Calculated properties

r²SCAN+rVV10 predicts that the reaction Al(CH3)3(g) → Al(CH3)2* + CH3* (dissociative adsorption; Al(CH3)2 goes to the P atom and CH3 to the Ga atom) at two bonded surface atoms (bare Ga and bare P) on clean (110) GaP (1.25 nm² surface cell) (remark: charges from the smooth valence density) has a Bader partial charge q of the P reaction center in the transition state of -1.24 e, a Bader partial charge q of the Ga reaction center in the transition state of 0.96 e, a Bader partial charge q of the Al reaction center in the transition state of 2.23 e and a Bader partial charge q of the C reaction center in the transition state of -0.52 e.

scalar-relativistic CCSD(T) gives a single gas-phase pair of neutral Y and Ta atoms (state: lowest found, energy reference: free atoms) (remark: not checked against measurements; lacks spin-orbit coupling, which matters here) a V(r = 1.1 Å) of 140.0 eV, a V(r = 1.2 Å) of 89.42 eV, a V(r = 1.3 Å) of 57.46 eV, a V(r = 1.4 Å) of 36.22 eV, a V(r = 1.5 Å) of 22.21 eV and a V(r = 1.6 Å) of 13.11 eV.

dielectric-dependent range-separated hybrid r²SCAN predicts that ruthenium atom replacing selenium in a free-standing 2H-WSe2 monolayer (remark: such values missed their lab check) has an ε(0/+1) − E_v of 0.52 eV, an E_c − ε(0/+1) of 2.05 eV, a vacuum-referenced (+1/0) charge transition level of -5.24 eV, an ε(-1/0) − E_v of 2.08 eV, an E_c − ε(-1/0) of 0.49 eV and a vacuum-referenced (0/-1) charge transition level of -3.68 eV.

transition-state theory on optB88-vdW//r²SCAN+rVV10 (no better than guessing on published processes) gives the initial uptake of tetrakis(dimethylamido)molybdenum with no inhibitor on bare Pt(111) vs. a-SiO2 (4.1 OH/nm²) (partial pressure of the precursor: 10 Pa) (remark: r2SCAN+rVV10 missed its lab check on sticking probabilities; first steps on ideal surfaces, not a film's selectivity; one patch of a glass that a learned potential made; the slab has a lower form; this approach missed its lab check on selectivity; uptake on Pt(111) may be too high; uptake on SiO2 may be too high) a decadic logarithm of the uptake rate ratio r(Pt(111))/r(SiO2) at 150 °C of 0.0, a decadic logarithm of the uptake rate ratio r(Pt(111))/r(SiO2) at 250 °C of 0.0 and a decadic logarithm of the uptake rate ratio r(Pt(111))/r(SiO2) at 350 °C of 0.0.

rev-vdW-DF2 gives WO2F adsorbed on Si-terminated tetragonal WSi2(112) a shortest W–Si bond length between adsorbate and surface of 2.57 Å, a shortest W-W bond length at the adsorbate/surface interface of 3.31 Å, a shortest O–Si bond length between adsorbate and surface of 1.69 Å, a d_W–F of the adsorbed species of 1.92 Å and a d_W–O of the adsorbed species of 1.93 Å.

r²SCAN+rVV10//rev-vdW-DF2 predicts that the reaction cyclo[C(CH2)CCCHCH]* → CH2C(C)CHCHC* on Sc/Si-terminated ScSi(010) (axes c < a < b) (remark: the same calculation in rev-vdW-DF2 missed its lab check) has a barrier height from the adsorbed reactant to the transition state of 1.11 eV.

rev-vdW-DF2 predicts that CH3CH(CH3)CH3/Al3Ti(110) (Al-terminated) (remark: this method missed its lab check) has a ΔE_ads (negative for stable adsorption) of -0.34 eV and an E_f (vs. CH4(g), H2(g)) of 1.55 eV.

rev-vdW-DF2//r²SCAN+rVV10 predicts that the reaction RuCp2 → C10H9Ru* + H* (by C-H scission; RuCp2 = bis(cyclopentadienyl)ruthenium) at a full inhibitor layer of (dimethylamino)trimethylsilane (bound by SiMe3(NMe2) → SiC5H14N* + ½ H2; 1.9 per nm²) on bare ruthenium(0001) (1.57 nm² surface unit cell) (remark: not checked against measurements; the inhibitors move aside, over an unknown barrier) has a ΔE_rxn (separated reactants → adsorbed products) of -0.85 eV.